Computed values

compound  space group  case  method  remark  result
W2C  P-31m, no. 162  Al_W  optB86b-vdW on r2SCAN geometries  not checked against measurements  solution energy (against bulk Al and bulk W) 0.22 eV
TaC  Fm-3m, no. 225  Li_Ta  r2SCAN meta-GGA  not checked against measurements; may not be converged with the cell's size  solution energy (against bulk Li and bulk Ta) 1.27 eV
interstitially incorporated Rh in amorphous SiO2  -  charge state +3, EF at midgap, averaged over the lowest-energy site of each cell  DD-PBE0 on r2SCAN geometries  not checked against measurements; a learned potential made the glass  solution energy (against a free Rh atom) 4.53 eV
interstitial molybdenum impurity in amorphous hydrogenated carbon (a-C:H, 36% H)  -  charge state +1, EF at midgap, averaged over the lowest-energy site of each cell  r2SCAN+rVV10 on r2SCAN geometries  not checked against measurements; the glass is a bond-switching model  solution energy (against bulk Mo) 3.26 eV; solution energy (against a free Mo atom) -2.73 eV
an extra Ru atom in amorphous Si3N4  -  charge +1, Fermi level at mid-gap, mean over cells' lowest sites  DD-PBE0 on r2SCAN geometries  not checked against measurements; a learned potential made the glass; the guest binds to a flaw of the glass in some cells  solution energy (against a free Ru atom) -3.16 eV
HfB2  P6/mmm  Cu on Hf's site, rich limits set by the pure elements or spontaneous vacancies, ignoring other compounds  r2SCAN meta-GGA  not checked against measurements; may not be converged with the cell's size  solution energy (Hf-rich, Cu from bulk Cu) 4.82 eV; solution energy (B-rich, Cu from bulk Cu) 1.61 eV
interstitially incorporated V in amorphous SiO2  -  in the 0 charge state, mean over the most stable site of each cell  HSE06 on r2SCAN geometries  not checked against measurements; a learned potential made the glass  solution energy (against a free V atom) -1.71 eV
TiSi2  Fddd  interstitial N, most stable site, N next to 2 Si and 1 Ti, N taken from NH3 with release of H2  PBEsol on rescaled r2SCAN geometries  not checked against measurements  solution energy (without zero-point energy) 1.72 eV; solution energy (with zero-point energy from r2SCAN) 1.32 eV
TiC  Fm-3m, no. 225  Si_C, rich limits from the elemental reference phases or the onset of spontaneous vacancy formation, neglecting secondary compound phases  RPBE on r2SCAN geometries  not checked against measurements  solution energy (Ti-rich, Si from bulk Si) 2.68 eV; solution energy (C-rich, Si from bulk Si) 3.18 eV
Ni2Si  Pnma, no. 62  O_i, lowest-energy site, O coordinated by 2 Si and 4 Ni, O from H2O with H2 as by-product  r2SCAN meta-GGA  not checked against measurements  solution energy (without zero-point energy) 2.56 eV; solution energy (with zero-point energy) 2.32 eV
Pd2Si  P-62m  N trapped at a vacancy of Si, the lowest of the inequivalent Si sites, N next to 1 Si and 3 Pd, host Si displaced off the lattice sites, including the vacancy's formation, N taken from NH3 with release of H2, removed Si referred to the pure element  PBEsol on rescaled r2SCAN geometries  not checked against measurements; the whole cell distorts, so it may depend much on the cell's size  solution energy (without zero-point energy) 5.49 eV; solution energy (with zero-point energy from r2SCAN) 5.05 eV
glassy HfO2  -  one Ne atom, lowest-energy site in one cell, centered 2.29 Å from the nearest atom of the pristine glass, shortest contact Ne–O 2.43 Å  PBE0-D3(BJ) on r2SCAN+rVV10 geometries  not checked against measurements; a learned potential made the glass  solution energy (from the free gas, negative if bound) 0.48 eV
TiAl3  I4/mmm, no. 139  Cu_Ti  optB86b-vdW on r2SCAN geometries  not checked against measurements  solution energy (against bulk Cu and bulk Ti) 1.97 eV
an extra In atom in fluorosilicate glass (SiOF) with 7% F  -  charge +3, Fermi level at mid-gap, mean over cells' lowest sites  r2SCAN meta-GGA  not checked against measurements; the glass is a bond-switching model  solution energy (against bulk In) 7.34 eV; solution energy (against a free In atom) 4.94 eV
interstitial Mg impurity in carbon-doped silicon oxide (SiCOH) with 2 CH3 per 3 Si  -  charge state +1, EF at midgap, averaged over the lowest-energy site of each cell  r2SCAN meta-GGA  not checked against measurements; the glass is a bond-switching model  solution energy (against bulk Mg) 0.97 eV; solution energy (against a free Mg atom) -0.74 eV
hydrogen-free silicon oxycarbide glass with 9 atomic percent carbon (simulated as Si42C10O64)  -  one HF molecule, lowest-energy site in one cell, centered 2.59 Å from the nearest atom of the pristine glass, shortest contact H–O 1.71 Å  rev-vdW-DF2 on r2SCAN+rVV10 geometries  not checked against measurements; the glass is a bond-switching model; for the intact gas, which may also react with the glass  solution energy (from the free gas, negative if bound) -0.47 eV
an extra Zn atom in organosilicate glass (SiCOH) with two methyl groups to three Si  -  charge 0, mean over cells' lowest sites  r2SCAN+rVV10 on r2SCAN geometries  not checked against measurements; the glass is a bond-switching model  solution energy (against bulk Zn) 1.43 eV; solution energy (against a free Zn atom) -0.26 eV
phosphosilicate glass with one P to eight Si (modelled as Si32P4O74)  -  one HCl molecule, at one cell's lowest site, centred 2.96 Å from the nearest atom of the undisturbed glass, closest contact H to O 1.76 Å  r2SCAN on r2SCAN+rVV10 geometries  not checked against measurements; the glass is a bond-switching model; for the intact gas, which may also react with the glass  solution energy (from the free gas, negative if bound) -0.25 eV
amorphous C96H54 (a-C:H, [H] = 36 at.%)  -  one HF molecule, lowest-energy site in one cell, centered 2.1 Å from the nearest atom of the pristine glass, shortest contact H–C 1.97 Å  rev-vdW-DF2 on r2SCAN+rVV10 geometries  not checked against measurements; the glass is a bond-switching model  solution energy (from the free gas, negative if bound) -0.38 eV
TaSi2  P6222  F trapped at a vacancy of Ta, F next to 2 Si, including the vacancy's formation, F taken from F2 gas, removed Ta referred to the pure element  RPBE on rescaled r2SCAN geometries  not checked against measurements  solution energy (without zero-point energy) 2.01 eV; solution energy (with zero-point energy from r2SCAN) 2.03 eV
Al3Sc  Pm-3m, no. 221  boron trapped by the aluminum vacancy, B coordinated by 4 Al and 4 Sc, vacancy formation energy included, B referenced to α-rhombohedral boron and removed Al to elemental Al  PBEsol on rescaled r2SCAN geometries  not checked against measurements  solution energy (without zero-point energy) 2.29 eV
Ni  Fm-3m, no. 225  vacancy-trapped chlorine, FM, Cl with 12 Ni neighbors, vacancy formation energy included, Cl chemical potential from HCl/H2  PBEsol on rescaled RPBE geometries  not checked against measurements  solution energy (without zero-point energy) 3.00 eV; solution energy (with zero-point energy from RPBE) 2.97 eV
Pd  Fm-3m, no. 225  C_i, minimum-energy position, 6 Pd around C, diamond as the C source  r2SCAN meta-GGA  this method missed its lab check on heats of solution; run without spin, though r2SCAN would give the crystal moments  solution energy (without zero-point energy) 0.39 eV
an extra Zn atom in silicon-rich hydrogenated amorphous silicon nitride (SiN:H) with 13% H  -  charge +1, Fermi level at mid-gap, mean over cells' lowest sites  HSE06 on r2SCAN geometries  not checked against measurements; the glass is a bond-switching model  solution energy (against a free Zn atom) 0.98 eV